tetragonal YGe₂TaO₈ [I4̄m2] was studied in r²SCAN, where its Vzz at the Y nucleus equals 11.6 ×10²¹ V/m², its asymmetry parameter of the electric field gradient at Y equals 0.00, its Vzz at the Ta nucleus equals -1.50 ×10²¹ V/m², its asymmetry parameter of the electric field gradient at Ta equals 0.00, its unsigned quadrupole coupling constant (QCC) of Ta equals 115 MHz and its highest Ta NQR frequency equals 24.7 MHz.
Within r²SCAN, orthorhombic Ca₂AuGe₃ [Fddd] is found to have a V/N of 22.6 Å3/atom.
triclinic C₁₃H₁₄N₂O [P1̄] was studied in r2SCAN with spin–orbit coupling, where its SOC-induced valence-band spin splitting equals 0.00 meV, its spin-splitting parameter α of the valence band equals 0.00 eV Å, its spin-orbit-induced spin splitting in the conduction band equals 0.00 meV and its spin-splitting coefficient α for conduction electrons equals 0.00 eV Å.
Within r²SCAN, orthorhombic SrPd₃Al₂ [Cmcm] is found to have a Vzz at the Sr nucleus of -3.78 ×10²¹ V/m², an asymmetry parameter of the electric field gradient at Sr of 0.63, an unsigned quadrupole coupling constant (QCC) of Sr of 27.9 MHz, a highest Sr NQR frequency of 4.50 MHz, a Vzz at the Al nucleus of -0.78 ×10²¹ V/m² and an asymmetry parameter of the electric field gradient at Al of 0.74.
Within r2SCAN+rVV10, β-ZrI₂ is found to have an E_form of -1.05 eV atom⁻¹. Measurements on ZrI2 (phase not stated) find a formation enthalpy of -259 kJ/mol (298 K).
Within r2SCAN+U shifted to the HSE06 gap, monoclinic SrMoF₇ [P2₁] is found to have a calculated optical absorption onset relative to Eg of 0.05 eV, a threshold energy for direct absorption of 10 per micrometer of 5.10 eV, an absorption coefficient at 589 nm from direct transitions of 0.00 per μm and a η_max of an ideal 0.5 μm thick solar cell (direct transitions only) of 3.4 %.
orthorhombic Ca₂Ag₅Al₄ [Fmmm] was studied in r²SCAN, where its average Bader charge of Ca equals 1.41 e, its average Bader charge of Ag equals -1.22 e and its average Bader charge of Al equals 0.82 e.
Cu5Zn2Ge [I4/mmm] was studied in r²SCAN, where its maximum ρλ over the transport axes equals 9.29 ×10⁻¹⁶ Ω m².
tetragonal LiCrAl₆ [P4/mmm] was studied in r²SCAN, where its unscreened intraband plasma energy equals 3.79 eV, its smallest eigenvalue of the unscreened plasma frequency tensor equals 3.64 eV, its lowest plasmon frequency equals 15.91 eV, its −ε′/ε″ (633 nm) equals 0.08, its solar absorptance of an opaque sample equals 34 % and its VLT (10 nm film) equals 10 %.
Within r²SCAN, YZnSi [P-6m2] is found to have an orbital-resolved DOS at EF for Y 4d (eV⁻¹ per Y atom) of 0.85, an orbital-resolved DOS at EF for Zn 3d (eV⁻¹ per Zn atom) of 0.017 and an orbital-resolved DOS at EF for Si 3p (eV⁻¹ per Si atom) of 0.12.
Within r2SCAN+rVV10, trigonal CsRbNaP [P3̄m1] is found to have a Vzz at the Cs nucleus of 0.027 ×10²¹ V/m², an asymmetry parameter of the electric field gradient at Cs of 0.00, an unsigned quadrupole coupling constant (QCC) of Cs of 0.0022 MHz, a highest Cs NQR frequency of 0.0005 MHz, a Vzz at the Rb nucleus of -1.37 ×10²¹ V/m² and an asymmetry parameter of the electric field gradient at Rb of 0.00.
Within r²SCAN, Sc6HfS8 [Fm-3m] is found to have a reflectivity for light of wavelength 450 nm of 5 %, a reflectivity for light of wavelength 550 nm of 42 %, a reflectivity for light of wavelength 633 nm of 64 % and a reflectivity for light of wavelength 650 nm of 67 %.